* short-circuited Mo(110)/Hf0.5Zr0.5O2(001)/Mo(110) capacitor with a polar Pca2_1 film, 8 cation planes thick, ordered alloy, bcc Mo strained to fit the film, abrupt single-domain model, polarization counted from cubic fluorite, with 1/2 N added for each outermost cation at its top interface, polarized toward the top interface, planes counted from the interface that the polarization points away from: r²SCAN+rVV10 (remark: not checked against measurements) plane-resolved DOS at E = E_F in cation plane no. 1 0.083 per eV per cation, plane-resolved DOS at E = E_F in cation plane no. 2 0.0044 per eV per cation, plane-resolved DOS at E = E_F in cation plane no. 3 0.00024 per eV per cation, plane-resolved DOS at E = E_F in cation plane no. 4 2e-05 per eV per cation, plane-resolved DOS at E = E_F in cation plane no. 5 3.5e-05 per eV per cation, plane-resolved DOS at E = E_F in cation plane no. 6 0.00046 per eV per cation
* a free-standing (001) film of 2 cation layers cut from monoclinic (P21/c) HfO2, in-plane lattice relaxed, with areas as cut, bare: r²SCAN+rVV10 (remark: not checked against measurements; the film left that phase as it relaxed, and what it became depends on the search) average metal–oxygen bond distance for surface O bonded to 2 cations 1.95 Å, average q_Bader of surface O bound to 2 cations -1.22 e, average metal–oxygen bond distance for surface O bonded to 4 cations 2.21 Å, average q_Bader of surface O bound to 4 cations -1.37 e
* aqueous-phase addition reaction [SiO2(OH)2]²⁻ + C3H4O4 → [Si(C3H2O4)(OH)4]²⁻, ligand, in any protonation state: malonate: ωB97M-V/SMD//B3LYP-D4 with 12 explicit outer waters (remark: not checked against measurements, and ωB97M-V/SMD's mean absolute error on binding constants is 1.8 log units; a species often fell apart among outer waters) log10 equilibrium constant (25 °C) 6.2, standard molar Gibbs energy of reaction at 25 °C -35.1 kJ mol⁻¹
* the transition state of the gas-phase reaction MoCl5 + Si(OH)(NH2)3 → Mo(OSi(NH2)3)Cl4 + HCl, doublet path; second reactant: a molecular model of a silanol on nitride; surface modeled: silicon nitride: ωB97X-D3(BJ) absolute value of the imaginary frequency 989 cm-1, net charge of the first reactant fragment from Hirshfeld population analysis -0.11 e, excess of spin-up over spin-down electrons on the first reactant's atoms 1.00
* Ru(cod)(CO)2 adsorbed on Ru(0001), cod: 1,5-cyclooctadiene: RPBE//rev-vdW-DF2 (remark: the same calculation in rev-vdW-DF2 missed its lab check) E_f (vs. Ru(s), CH4(g), H2O(g), H2(g)) 12.24 eV
* thermal ALD of Ir on Ir(111) from Ir(MeCp)(cod), then NH3, then H2, doses: 10 Pa for 2 s then 100 Pa for 10 s then 100 Pa for 10 s, with 5 s purges, cod: 1,5-cyclooctadiene: a mean-field microkinetic model on r²SCAN+rVV10//rev-vdW-DF2 (worse than guessing on published processes) (remark: this model missed its lab check; the model has no sink for the precursor's carbon, so any that stays limits growth; no growth of Ir; that may be false, as this functional puts deposition too far uphill) net Ir loading per cycle at T = 100 °C 0.00 atoms/nm², net Ir loading per cycle at T = 200 °C 0.00 atoms/nm², net Ir loading per cycle at T = 300 °C 0.00 atoms/nm²
* diamond cubic Si, Cu on a lattice site, charge 0, spin 1/2, about Cs symmetry, nucleus: Si with 1 Cu at 2.28 Å and 3 Si at 2.32 to 2.37 Å, 3.8 Å from the atom with the most spin: PBEsol on HSE06 geometries (remark: not the lowest state that a search found; not HSE06's ground state; a mean over unlike nuclei or directions; may be spin-contaminated; sensitive to the k-mesh; rough, as it's sensitive to the k-mesh; the isotropic part lacks core polarization) ²⁹Si Fermi contact term -5.73 MHz, ²⁹Si anisotropic HFCC A_aniso (A∥ = A_iso + 2A_aniso) -2.03 MHz
* bcc Mo(110) / I4/mmm Al4Ca(100) junction, from bottom to top, interface supercell of 21:3 surface cells, strain no more than 0.8%, close-packed rows 9° off those of the crystal before: LAK + Landauer transport (remark: the same calculation in r2SCAN missed its lab check on sharp joins of pure metals; an idealized interface) specific resistance (resistance × area) 2.97 fΩ m², average electron reflection coefficient, incident from the bottom Mo 80.5 %, averaged electron reflection probability from the overlying Al4Ca side 49.3 %, areal Landauer conductance 0.2185 ×10¹⁵ S/m²
* outward migration of atomic carbon at the silicon-terminated (111) surface of CoSi2, 2.0 carbon atoms per square nanometer, reaching the best surface site from the best buried site no deeper than 2.58 Å: RPBE on rescaled rev-vdW-DF2 geometries (remark: not checked against measurements; the thin clean slab is slightly more stable with its upper planes slid) overall activation barrier E_a (not ZPE-corrected) 0.31 eV
* SiI2CH3* → SiICH3* + I* on Mo(110): harmonic transition-state theory on optB88-vdW//rev-vdW-DF2 (remark: the same calculation in rev-vdW-DF2 missed its lab check on barriers; the saddle is mainly another motion than the bond's breaking; a reactant or product has no intact minimum; further bonds break past the saddle) log10 k_fwd (s⁻¹) at 200 °C 11.8, log10 k_fwd (s⁻¹) at 300 °C 11.9, log10 k_fwd (s⁻¹) at 400 °C 11.9
* formation of cyclo[CCHCH2CHCHCHCHCH]* and H* from cyclo[CH2CHCHCHCHCHCHCH]* on the Cu(111) facet: r²SCAN+rVV10//rev-vdW-DF2 (remark: not checked against measurements) energy change of the surface reaction, each species adsorbed on its own 0.73 eV
* bixbyite In2O3 in Ia-3, N on O's site next to interstitial F, charge -1, spin 1/2, about C1 symmetry, nucleus: F with 4 In at 2.22 to 2.41 Å and 4 O at 2.44 to 2.53 Å, part of the defect, 4.14 Å from the atom with the most spin: r²SCAN on HSE06 geometries (remark: a lower, rearranged state exists) N↑ − N↓ in the atom's Voronoi cell -0.001 electrons
* gaseous ZrEtCl2⁻, singlet, rearranged, anion of: dichloro(ethyl)zirconium: PBE0-D3(BJ)//ωB97X-D3(BJ) (remark: a ground state's spin is unsure) triplet energy relative to the singlet (without ZPE) 0.00 eV
* gas-phase reaction MoOF4 + cyclo[NHSiH2NHSiH2] → Mo(cyclo[NSiH2NHSiH2])(OH)F4, second reactant: a molecular model of a silazane ring of two Si; surface modeled: silicon nitride: transition-state theory with Eckart tunneling on PBE0-D3(BJ)//ωB97X-D3(BJ) (remark: not checked against measurements; a structure keeps a stray imaginary mode) log10 of the high-pressure-limit rate constant (cm³ molecule⁻¹ s⁻¹) at 100 °C -32.5, log10 of the high-pressure-limit rate constant (cm³ molecule⁻¹ s⁻¹) at 200 °C -28.9, log10 of the high-pressure-limit rate constant (cm³ molecule⁻¹ s⁻¹) at 300 °C -26.5, log10 of the high-pressure-limit rate constant (cm³ molecule⁻¹ s⁻¹) at 400 °C -24.7
* H interstitial in a TiN(001)/amorphous Ta2O5/TiN(001) stack, 5.7 Å off the electrode's outermost plane at interface 1, located in a-Ta2O5, 8.6×10¹³ per cm²: LAK (remark: one site in one model; includes a wider rearrangement of the stack; only one void was searched; not checked against measurements) defect formation energy for electrons exchanged with the electrode Fermi level, with respect to H2 molecules 0.26 eV
* Si–Si bond cleavage in the silicon cluster model SiH3-SiH3 by OH⁻ in aqueous solution, 3 additional explicit water molecules, 1 M etchant, associative mechanism: ωB97M-V/SMD//B3LYP-D4 (remark: this method missed its lab check) activation free energy at 25 °C (largest rise from the reactants or any earlier minimum) 50.4 kJ mol⁻¹, base-10 logarithm of the per-bond Eyring rate in s⁻¹ at 25 °C and an etchant concentration of 1 mol L⁻¹ 4.0, decimal logarithm of the second-order Eyring rate coefficient per bond in dm³ mol⁻¹ s⁻¹ at 25 °C and infinite dilution 4.0
* dissociative (e,2e) reaction of gas-phase As(O)H leading to neutral AsH and the O⁺ ion: B2GP-PLYP-D3(BJ)//ωB97X-D3(BJ) (remark: not checked against measurements) reaction threshold energy from thermochemistry at 0 K 18.26 eV
* 2H-MoS2 in P6_3/mmc, W-on-Mo substitution next to an O-on-S substitution, 2H polytype, at the measured lattice, charge 0, Cs symmetry, local vibrational mode: the highest of 3: r²SCAN vibrational frequency in the harmonic approximation 558 cm-1, ¹⁸O-labelled mode wavenumber in the harmonic approximation (label replacing the ¹⁶O of the defect) 531 cm-1
* amorphous InGaZnO4 with 6.9×10¹⁴ OH/cm², reaction HfCl4 → HfCl3* + Cl* at a full inhibitor layer of (dimethylamino)trimethylsilane (bound by SiMe3(NMe2) + H* → SiC3H9* + C2H7N; 3.4 per nm²), 10 Pa gas pressure, 1.16 nm² cell: transition-state theory on r²SCAN+rVV10 (remark: not checked against measurements; from a constrained structure, not a true saddle; one patch of a glass that a learned potential made; the product can fall back, so it assumes a further step that takes 1 s; the slab has a lower form; with estimated vibrations) log10 of the net rate per site in s⁻¹ at 150 °C, ignoring competing reactions -23.2, log10 of the net rate per site in s⁻¹ at 250 °C, ignoring competing reactions -21.5, log10 of the net rate per site in s⁻¹ at 350 °C, ignoring competing reactions -20.3
* Pca2₁ ZrO2 with 3.12% Ca on cation sites, compensated by vacancies on 1.56% of O sites, (001) thin film under -1% biaxial strain, one quasirandom Zr31CaO63 supercell: r²SCAN+rVV10 density 5.984 g/cm^3, effective phonon frequency of the polar modes 310 cm-1
* alpha-quartz SiO2 in P3221, Sc on Si's site, charge +1, spin 1, about C1 symmetry, nucleus: Sc with 5 O at 1.85 to 2.32 Å, part of the defect, 3.27 Å from the atom with the most spin: PBEsol on HSE06 geometries (remark: a lower, rearranged state exists) N↑ − N↓ in the atom's Voronoi cell -0.013 electrons
* amorphous In-Ga-Zn oxide (In:Ga:Zn = 4:2:3), Zn atom (bonded to 4 O; 3.55 Å from the defect) at interstitial H (charge -1; as H on metal; nearest metals In at 1.9 Å, Ga at 2.0 Å, Ga at 2.1 Å, Ga at 2.8 Å and Zn at 3.4 Å): LAK on r²SCAN geometries (remark: such values missed their lab check; a learned potential made the glass; usually not the lowest form at this charge) ⁶⁷Zn NQCC (C_Q) -25.5 MHz
* the gas-phase dissociative electron attachment e⁻ + Ru(chd)(CO)3 → Ru(CO)3⁻ + chd, chd: 1,3-cyclohexadiene: B2GP-PLYP-D3(BJ)//ωB97X-D3(BJ) (remark: not checked against measurements) reaction threshold energy from thermochemistry at 0 K 1.01 eV
* indium zinc oxide (amorphous, 1 In per 3 Zn), O atom (of a hydroxyl; neighbours Zn at 1.97 Å (which has 4 O), Zn at 1.99 Å (5 O), Zn at 2.02 Å (3 O); H at 1.014 Å; 1.01 Å from the defect) at interstitial H (charge -1; as a hydroxyl; nearest metals Zn at 2.2 Å, Zn at 2.3 Å, Zn at 2.4 Å, Zn at 2.6 Å and In at 2.8 Å): r²SCAN (remark: such values missed their lab check; a learned potential made the glass; it may ionize in a larger cell; metals trap two of the electrons, and in HSE06 such forms are almost never as stable as charge +1) C_Q (e²qQ/h) of ¹⁷O -3.10 MHz, η (EFG) 0.69